DFT results

Crystal  System  Functional  Remark  Result
adsorbed tantalum cluster of 4 atoms on single-layer MoS₂  most stable cluster geometry obtained, surface reaction not included  rev-vdW-DF2  the same calculation in r2SCAN+rVV10 missed its lab check; rests on an intact structure that is metastable against reacting with the surface  E_b = [n E_adatom/slab − E_cluster/slab − (n − 1) E_slab]/n 2.38 eV; adatom detachment energy (one atom, final state an isolated adatom) 3.41 eV; ΔE per atom relative to bulk metal 2.74 eV; E_b = (E_slab + n E_atom − E_cluster/slab)/n 5.51 eV
3-atom Cu nanocluster on NH₂- and H-functionalized Si(100)-(2×1) (one of each per dimer, all NH₂ along one edge of the row)  most stable cluster geometry obtained, surface reaction not included  GGA-PBEsol  the same calculation in r2SCAN+rVV10 missed its lab check; an atom lies within the surface; may include a change of the surface itself; includes the cost of raising sunken adatoms to the surface; rests on an intact structure that is metastable against reacting with the surface; the flat form may be barely stable, or a saddle  E_b = [n E_adatom/slab − E_cluster/slab − (n − 1) E_slab]/n 0.46 eV; adatom detachment energy (one atom, final state an isolated adatom) 0.92 eV
Sn_3 adsorbed on F-covered α-cristobalite SiO₂(101) (4.9 F/nm²)  most stable cluster geometry obtained, surface reaction not included  r2SCAN+rVV10  this method missed its lab check  E_b = [n E_adatom/slab − E_cluster/slab − (n − 1) E_slab]/n 1.71 eV; adatom detachment energy (one atom, final state an isolated adatom) 2.87 eV; E_b = (E_slab + n E_atom − E_cluster/slab)/n 2.00 eV
5-atom Au cluster on Ru(0001), with a full layer of H in fcc hollows  most stable cluster geometry obtained, surface reaction not included  r2SCAN+rVV10  this method missed its lab check; rests on an intact structure that is metastable against reacting with the surface  E_b = [n E_adatom/slab − E_cluster/slab − (n − 1) E_slab]/n 0.66 eV; adatom detachment energy (one atom, final state an isolated adatom) 0.61 eV; ΔE per atom relative to bulk metal 0.94 eV; E_b = (E_slab + n E_atom − E_cluster/slab)/n 2.88 eV; splitting energy into 3-atom + 2-atom adsorbed clusters 1.49 eV
Pt_6 cluster on the bare TiN(111) surface with Ti as the outermost layer  most stable cluster geometry obtained, surface reaction not included  GGA-PBEsol  the same calculation in r2SCAN+rVV10 missed its lab check; includes a change of the slab's own moment; a larger cell may hold a lower, longer shape; the slab's magnetism may be an artefact  E_b = [n E_adatom/slab − E_cluster/slab − (n − 1) E_slab]/n 0.15 eV; adatom detachment energy (one atom, final state an isolated adatom) 0.22 eV
4-atom palladium nucleus on clean θ-TaN(0001) (Ta-terminated)  most stable cluster geometry obtained, surface reaction not included  RPBE  the same calculation in r2SCAN+rVV10 missed its lab check; a larger cell may hold a lower, longer shape  E_b = [n E_adatom/slab − E_cluster/slab − (n − 1) E_slab]/n -0.04 eV; adatom detachment energy (one atom, final state an isolated adatom) -0.05 eV; E_b = (E_slab + n E_atom − E_cluster/slab)/n 4.30 eV; splitting energy into 2-atom + 2-atom adsorbed clusters 0.04 eV
Al4 cluster on Rh(111)  most stable cluster geometry obtained, surface reaction not included  GGA-PBEsol  the same calculation in r2SCAN+rVV10 missed its lab check; a larger cell may hold a lower, longer shape  E_b = [n E_adatom/slab − E_cluster/slab − (n − 1) E_slab]/n 0.15 eV; adatom detachment energy (one atom, final state an isolated adatom) 0.12 eV; ΔE per atom relative to bulk metal -1.09 eV; E_b = (E_slab + n E_atom − E_cluster/slab)/n 4.90 eV; splitting energy into 2-atom + 2-atom adsorbed clusters 0.45 eV
3-atom Al cluster on the bare α-Al₂O₃(0001) surface  most stable cluster geometry obtained, surface reaction not included  rev-vdW-DF2  the same calculation in r2SCAN+rVV10 missed its lab check  E_b = [n E_adatom/slab − E_cluster/slab − (n − 1) E_slab]/n 0.19 eV; adatom detachment energy (one atom, final state an isolated adatom) 0.59 eV; ΔE per atom relative to bulk metal 0.53 eV; E_b = (E_slab + n E_atom − E_cluster/slab)/n 2.81 eV
cluster of 6 Ni atoms on a 1L h-BN sheet  most stable cluster geometry obtained, surface reaction not included  rev-vdW-DF2  the same calculation in r2SCAN+rVV10 missed its lab check; a cluster changed between flat and heaped in this method; the flat form isn't level  E_b = [n E_adatom/slab − E_cluster/slab − (n − 1) E_slab]/n 1.68 eV; adatom detachment energy (one atom, final state an isolated adatom) 2.16 eV; ΔE per atom relative to bulk metal 2.06 eV; splitting energy into 4-atom + 2-atom adsorbed clusters 2.66 eV; splitting energy into 3-atom + 3-atom adsorbed clusters 2.76 eV
supported Ti_5 cluster on bare TiC(100)  most stable cluster geometry obtained, surface reaction not included  RPBE  the same calculation in r2SCAN+rVV10 missed its lab check; rests on an intact structure that is metastable against reacting with the surface; the program warned about an electronic state  E_b = [n E_adatom/slab − E_cluster/slab − (n − 1) E_slab]/n 0.52 eV; adatom detachment energy (one atom, final state an isolated adatom) 0.68 eV; ΔE per atom relative to bulk metal 0.72 eV; E_b = (E_slab + n E_atom − E_cluster/slab)/n 4.09 eV; splitting energy into 3-atom + 2-atom adsorbed clusters 0.80 eV
adsorbed molybdenum cluster of 2 atoms on single-layer MoTe₂  most stable cluster geometry obtained, surface reaction not included  rev-vdW-DF2  the same calculation in r2SCAN+rVV10 missed its lab check; an atom lies within the surface; includes the cost of raising sunken adatoms to the surface; rests on an intact structure that is metastable against reacting with the surface  E_b = [n E_adatom/slab − E_cluster/slab − (n − 1) E_slab]/n -1.05 eV; adatom detachment energy (one atom, final state an isolated adatom) -2.11 eV
supported Pt_3 cluster on bare GaN(101̄0)  most stable cluster geometry obtained, surface reaction not included  rev-vdW-DF2  the same calculation in r2SCAN+rVV10 missed its lab check  E_b = [n E_adatom/slab − E_cluster/slab − (n − 1) E_slab]/n 0.48 eV; adatom detachment energy (one atom, final state an isolated adatom) 0.99 eV; ΔE per atom relative to bulk metal 1.39 eV
a 2-atom Cu cluster on monolayer 1T-HfS2  lowest form found, unreacted with the surface  GGA-PBEsol  the same calculation in r2SCAN+rVV10 missed its lab check  E_b = [n E_adatom/slab − E_cluster/slab − (n − 1) E_slab]/n -0.37 eV; adatom detachment energy (one atom, final state an isolated adatom) -0.73 eV; ΔE per atom relative to bulk metal 1.16 eV; E_b = (E_slab + n E_atom − E_cluster/slab)/n 2.92 eV
Au6 cluster on Ir(111)  most stable cluster geometry obtained, surface reaction not included  r2SCAN+rVV10  this method missed its lab check; a larger cell may hold a lower, longer shape  E_b = [n E_adatom/slab − E_cluster/slab − (n − 1) E_slab]/n 0.26 eV; adatom detachment energy (one atom, final state an isolated adatom) 0.43 eV; ΔE per atom relative to bulk metal 0.11 eV; E_b = (E_slab + n E_atom − E_cluster/slab)/n 3.70 eV; splitting energy into 4-atom + 2-atom adsorbed clusters 0.64 eV; splitting energy into 3-atom + 3-atom adsorbed clusters 0.70 eV
a 5-atom W cluster on Mo(110)  lowest form found, unreacted with the surface  GGA-PBEsol  the same calculation in r2SCAN+rVV10 missed its lab check  E_b = [n E_adatom/slab − E_cluster/slab − (n − 1) E_slab]/n 0.61 eV; adatom detachment energy (one atom, final state an isolated adatom) 0.61 eV; ΔE per atom relative to bulk metal 1.19 eV; E_b = (E_slab + n E_atom − E_cluster/slab)/n 7.96 eV; splitting energy into 3-atom + 2-atom adsorbed clusters 1.28 eV
a 6-atom Cu cluster on bare Si0.5Ge0.5(100), with buckled dimers (p(2×2))  lowest form found, unreacted with the surface  r2SCAN+rVV10  this method missed its lab check  E_b = [n E_adatom/slab − E_cluster/slab − (n − 1) E_slab]/n 0.46 eV; ΔE per atom relative to bulk metal 0.59 eV; E_b = (E_slab + n E_atom − E_cluster/slab)/n 3.54 eV; splitting energy into 4-atom + 2-atom adsorbed clusters 0.56 eV; splitting energy into 3-atom + 3-atom adsorbed clusters 0.53 eV
a 4-atom Cu cluster on W(110)  lowest form found, unreacted with the surface  r2SCAN+rVV10  this method missed its lab check  E_b = [n E_adatom/slab − E_cluster/slab − (n − 1) E_slab]/n 0.22 eV; adatom detachment energy (one atom, final state an isolated adatom) 0.38 eV; ΔE per atom relative to bulk metal -0.01 eV; E_b = (E_slab + n E_atom − E_cluster/slab)/n 4.14 eV; splitting energy into 2-atom + 2-atom adsorbed clusters 0.41 eV
Ag5 cluster on Ta(110)  most stable cluster geometry obtained, surface reaction not included  RPBE  the same calculation in r2SCAN+rVV10 missed its lab check  E_b = [n E_adatom/slab − E_cluster/slab − (n − 1) E_slab]/n -0.04 eV; adatom detachment energy (one atom, final state an isolated adatom) -0.05 eV; ΔE per atom relative to bulk metal -0.54 eV; E_b = (E_slab + n E_atom − E_cluster/slab)/n 2.55 eV; splitting energy into 3-atom + 2-atom adsorbed clusters -0.03 eV
supported Pd_3 cluster on bare AlN(101̄0)  most stable cluster geometry obtained, surface reaction not included  rev-vdW-DF2  the same calculation in r2SCAN+rVV10 missed its lab check  E_b = [n E_adatom/slab − E_cluster/slab − (n − 1) E_slab]/n 0.22 eV; adatom detachment energy (one atom, final state an isolated adatom) 0.31 eV; ΔE per atom relative to bulk metal 0.97 eV; E_b = (E_slab + n E_atom − E_cluster/slab)/n 3.05 eV
3-atom Rh nanocluster on the clean (101̄0) face of wurtzite-type ZnO  most stable cluster geometry obtained, surface reaction not included  GGA-PBEsol  the same calculation in r2SCAN+rVV10 missed its lab check  E_b = [n E_adatom/slab − E_cluster/slab − (n − 1) E_slab]/n 1.35 eV; ΔE per atom relative to bulk metal 2.57 eV; E_b = (E_slab + n E_atom − E_cluster/slab)/n 4.10 eV
supported Cu_3 cluster on bare NiAl(110)  most stable cluster geometry obtained, surface reaction not included  RPBE  the same calculation in r2SCAN+rVV10 missed its lab check  E_b = [n E_adatom/slab − E_cluster/slab − (n − 1) E_slab]/n 0.09 eV; adatom detachment energy (one atom, final state an isolated adatom) 0.16 eV; ΔE per atom relative to bulk metal 0.36 eV; E_b = (E_slab + n E_atom − E_cluster/slab)/n 2.67 eV
Al_4 cluster on the bare buckled-dimer Ge(100) surface in its p(2×2) cell  most stable cluster geometry obtained, surface reaction not included  rev-vdW-DF2  the same calculation in r2SCAN+rVV10 missed its lab check  E_b = [n E_adatom/slab − E_cluster/slab − (n − 1) E_slab]/n 0.48 eV; ΔE per atom relative to bulk metal 0.23 eV; E_b = (E_slab + n E_atom − E_cluster/slab)/n 3.11 eV; splitting energy into 2-atom + 2-atom adsorbed clusters -0.57 eV
Ta3 cluster on Cu(100)  most stable cluster geometry obtained, surface reaction not included  GGA-PBEsol  the same calculation in r2SCAN+rVV10 missed its lab check  E_b = [n E_adatom/slab − E_cluster/slab − (n − 1) E_slab]/n 1.56 eV; adatom detachment energy (one atom, final state an isolated adatom) 2.48 eV; ΔE per atom relative to bulk metal 2.11 eV; E_b = (E_slab + n E_atom − E_cluster/slab)/n 6.82 eV
supported Cu_4 cluster on bare GaAs(110)  most stable cluster geometry obtained, surface reaction not included  rev-vdW-DF2  the same calculation in r2SCAN+rVV10 missed its lab check; an atom lies within the surface; rests on an intact structure that is metastable against reacting with the surface  E_b = [n E_adatom/slab − E_cluster/slab − (n − 1) E_slab]/n 0.68 eV; adatom detachment energy (one atom, final state an isolated adatom) 1.13 eV; ΔE per atom relative to bulk metal 0.83 eV; E_b = (E_slab + n E_atom − E_cluster/slab)/n 2.76 eV; splitting energy into 2-atom + 2-atom adsorbed clusters 0.43 eV